## GeO₂(110) (rutile, initially clean) + 0.9 HF(ads) per nm², 1.07 nm² cell
r2SCAN+rVV10 results
remark: sensitive to the slab's thickness
mean Bader charge of added F bonded to 1 Ge: -0.74 e
mean F-Ge bond distance for added F coordinated to 1 Ge: 1.767 Å

## cubic TaN(100), initially unterminated, after 2.6 N/nm² were exchanged for 2 O each, 0.77 nm² cell
r2SCAN+rVV10 results
remark: a rebuilt layer, which a real surface needn't reach; r2SCAN+rVV10's magnetism here may be an artefact; the starting surface has a lower form
mean Bader charge of added O bonded to 2 Ta: -1.18 e
mean O-Ta bond distance for added O coordinated to 2 Ta: 1.916 Å

## SnO₂(110) (rutile, initially clean) + 0.8 HF(ads) per nm², 1.29 nm² cell
r2SCAN+rVV10 results
remark: sensitive to the slab's thickness
mean Bader charge of added F bonded to 1 Sn: -0.75 e
mean F-Sn bond distance for added F coordinated to 1 Sn: 1.955 Å

## 4H-SiC(0001̄) with one H on each top C atom, after adsorbing 3.1 HCl per nm², 0.98 nm² cell
r2SCAN+rVV10 results
remark: a rebuilt layer, which a real surface needn't reach; on the hexagonally stacked one of this polytype's two terraces
mean Bader charge of added H bonded to 1 C: -0.02 e
mean H-C bond distance for added H coordinated to 1 C: 1.082 Å

## fluorinated monoclinic HfO₂ (001) slab, 7.6 bridging F per nm², 1.9 O per nm² replaced by 2 F each, 1.05 nm² cell
r2SCAN+rVV10 results
remark: a rebuilt layer, which a real surface needn't reach; the starting surface has a lower form
mean Bader charge of added F bonded to 1 Hf: -0.69 e
mean F-Hf bond distance for added F coordinated to 1 Hf: 1.896 Å

## initially clean Ru(0001) after adsorption of 1.3 I atoms per nm², 0.76 nm² cell
r2SCAN+rVV10 results
mean q_Bader of added I (fcc hollow, bonded to 3 Ru): -0.20 e
mean length of the bonds from added I in a face-centred cubic (fcc) hollow to its 3 Ru neighbours: 2.722 Å

## HCl-dosed m-WO₃(001), initially clean, at an uptake of 2.8 HCl nm⁻², 1.08 nm² cell
r2SCAN+rVV10 results
mean Bader charge of added H bonded to 1 O: 0.63 e
mean H-O bond distance for added H coordinated to 1 O: 0.987 Å

## initially bare tetragonal SrTiO3(001), SrO-ended, after adsorbing 9.9 HCl per nm², 1.21 nm² cell
r2SCAN+rVV10 results
remark: a rebuilt layer, which a real surface needn't reach
mean Bader charge of added H bonded to 1 O: 0.58 e
mean H-O bond distance for added H coordinated to 1 O: 0.970 Å

## Ge(100)-(2×1) surface with every dimer terminated by one H per atom, loaded with 1.6 HCl/nm², 1.28 nm² cell
r2SCAN+rVV10 results
remark: a rebuilt layer, which a real surface needn't reach
mean Bader charge of added Cl bonded to 1 Ge: -0.56 e
mean Cl-Ge bond distance for added Cl coordinated to 1 Ge: 2.190 Å

## GaN(0001), with OH on three in four of the top Ga atoms and H2O on the rest, after adsorbing 3.8 HF per nm², 1.05 nm² cell
r2SCAN+rVV10 results
remark: a rebuilt layer, which a real surface needn't reach; the polar slab has an unscreened field; the starting surface has a lower form
mean Bader charge of added F bonded to 1 Ga: -0.78 e
mean F-Ga bond distance for added F coordinated to 1 Ga: 1.814 Å

## initially clean Au(111) after adsorption of 20.6 O atoms per nm², 0.87 nm² cell
r2SCAN+rVV10 results
remark: a rebuilt layer, which a real surface needn't reach
mean atoms-in-molecules (AIM) charge on added O attached to 3 Au and sitting more than 0.6 Å below the highest of them: -0.83 e
average bond distance r(O–Au) for added O located more than 0.6 Å below the topmost of its 3 bonded Au: 2.055 Å

## β-Si₃N₄(0001) (6.0 OH/nm², 6.0 NH/nm²) after Br substitution of 2.0 OH/nm², 1.50 nm² cell
r2SCAN+rVV10 results
remark: the starting surface has a lower form
mean Bader charge of added Br bonded to 1 Si: -0.73 e
mean Br-Si bond distance for added Br coordinated to 1 Si: 2.249 Å

## ZrN(100) slab, initially bare, with Cl surface coverage of 7.2 atoms per square nanometre, 0.84 nm² cell
r2SCAN+rVV10 results
mean Bader charge of added Cl bonded to 1 Zr: -0.62 e
mean Cl-Zr bond distance for added Cl coordinated to 1 Zr: 2.373 Å

## Si–Co–Si-terminated CoSi₂(111) dosed from the pristine state to 3.6 adsorbed Cl per nm², 1.10 nm² cell
r2SCAN+rVV10 results
mean Bader charge of added Cl bonded to 1 Si: -0.76 e
mean Cl-Si bond distance for added Cl coordinated to 1 Si: 2.065 Å

## initially clean NbN(100) after O-for-N substitution at 7.7 nm⁻², 0.78 nm² cell
r2SCAN+rVV10 results
remark: a rebuilt layer, which a real surface needn't reach
mean Bader charge of added O bonded to 2 Nb: -1.16 e
mean O-Nb bond distance for added O coordinated to 2 Nb: 1.943 Å

## initially bare Ag(111), after adsorbing 4.6 O per nm², 0.86 nm² cell
r2SCAN+rVV10 results
remark: a rebuilt layer, which a real surface needn't reach
mean Bader charge of added O bonded to 3 Ag: -0.90 e
mean O-Ag bond distance for added O coordinated to 3 Ag: 2.089 Å